Simulation summary

A vacant Si site next to a H interstitial defect in low quartz (silicon(IV) oxide) (charge -2, spin 1/2, about C1 symmetry, nucleus: O with 2 Si at 1.58 to 1.87 Å, 2.3 Å from the atom with the most spin) was studied in PBEsol on HSE06 geometries, where its isotropic ¹⁷O hyperfine coupling a equals -60.0 MHz, its axial ¹⁷O hyperfine coupling b (A∥ = a + 2b) equals -17.3 MHz, its quadrupole coupling eQVzz/h of ¹⁷O equals -5.24 MHz and its net spin on the atom (in its Voronoi cell) equals 0.109 electrons.
Mn at the Hf position in monoclinic hafnium dioxide [P21/c] (charge -2, spin 5/2, about C1 symmetry, nucleus: O with 2 Hf at 1.98 to 1.99 Å and 1 Mn at 2.24 Å, 2.24 Å from the atom with the most spin) was studied in r2SCAN on HSE06 geometries (remark: in a test radical the isotropic part was over 25% off the all-electron value), where its isotropic ¹⁷O hyperfine coupling a equals -7.85 MHz and its axial ¹⁷O hyperfine coupling b (A∥ = a + 2b) equals -1.45 MHz.
Within DD-PBE0 on HSE06 geometries, Ge at the Al position next to a vacant Al site in α-aluminium oxide [R-3c] (charge -1, spin 1/2, about C1 symmetry, nucleus: O with 4 Al at 1.87 to 2.02 Å, 2.5 Å from the atom with the most spin) is found to have an isotropic ¹⁷O hyperfine coupling a of -17.2 MHz, an axial ¹⁷O hyperfine coupling b (A∥ = a + 2b) of -15.7 MHz, a quadrupole coupling eQVzz/h of ¹⁷O of -1.17 MHz and a net spin on the atom (in its Voronoi cell) of 0.086 electrons.